triclinic Bi4Nb2O11 (001) surface [P-1], terminated by a half layer of O over O, from the bulk band edges; r2SCAN; ionisation energy 6.71 eV
orthorhombic BaCu2O3 (101) surface [Cmmm], terminated by BaCu2O3 over BaCu2O3, from the bulk band edges; r2SCAN; ionisation energy 4.05 eV
monoclinic AgVP2O7 (10-1) surface [P2_1/c], terminated by O (out of PO) over O, P (out of PO), O, O, P, 3 O, AgV, AgV, 3 O, P, O, O and PO, from the bulk band edges; HSE06; ionisation energy 7.66 eV
trigonal AgInMo2O8 (10-11) surface [P-3m1], terminated by a half layer of Ag over O, from the bulk band edges; r2SCAN; ionisation energy 7.43 eV
monoclinic Ag2Ga2Te3S (110) surface [C2], terminated by Te over Ga, Te and Ga, from the bulk band edges; r2SCAN+rVV10; ionisation energy 5.27 eV
trigonal CaMg2Sb2 (10-11) surface [P-3m1], terminated by Mg over Sb, from the bulk band edges; r2SCAN+rVV10; ionisation energy 3.84 eV
hexagonal InAl11O17 (10-10) surface [P6_3/mmc], terminated by In (out of InAl6O3) over a half layer of O, Al6O3 (out of InAl6O3) and 2 O, from the bulk band edges; HSE06; ionisation energy 5.94 eV
monoclinic ordered Sc2Se0.5S2.5 (001) surface [C2/m], terminated by a half layer of S over S and Sc, from the bulk band edges; r2SCAN; ionisation energy 6.55 eV
BeCdGe2P4 [I-4], (001) surface, ending in half a plane of P over CdGe, from the bulk band edges; HSE06; ionisation energy 5.75 eV
CoSnTeO6 [P-31c], (0001) surface, ending in half a plane of Co over 3 O, from the bulk band edges; r2SCAN+U; ionisation energy 7.44 eV
rhombohedral Ba3MgPtO6 (01-12) surface [R-3c], terminated by O over Ba, from the bulk band edges; HSE06; ionisation energy 5.03 eV
cubic Rb2TiF6 (331) surface, terminated by 2 F over RbF, from the bulk band edges; HSE06; ionisation energy 10.16 eV
orthorhombic Ba2PtO3 (110) surface [Immm], terminated by O over Ba2PtO2, from the bulk band edges; r2SCAN; ionisation energy 3.89 eV
orthorhombic Bi2Ga2Al2O9 (010) surface [Pbam], terminated by Bi (out of BiGa) over 2 O, Ga (out of BiGa) and O, from the bulk band edges; r2SCAN; ionisation energy 6.16 eV
Ca2AlTaO6 [P21/c], (001) surface, ending in Ca2O2 over 2 O, from the bulk band edges; HSE06; ionisation energy 5.55 eV
juangodoyite Na2Cu(CO3)2 [P21/c], (100) surface, ending in NaO over O, from the bulk band edges; HSE06; ionisation energy 7.06 eV